compound; system; theory; remark; ¹⁷O NMR quadrupolar coupling parameter C_Q [MHz]; quadrupole asymmetry parameter η
amorphous InGaZnO4 with a low mass density of 4.75 g cm⁻³; O atom (bonded to 1 In and 2 Zn at 1.88 to 2.14 Å), undefected host, quenched structure no. 1; DFT-r2SCAN; "such values missed their lab check; a learned potential made the glass; the sign means little, as η is near 1"; -3.29; 0.91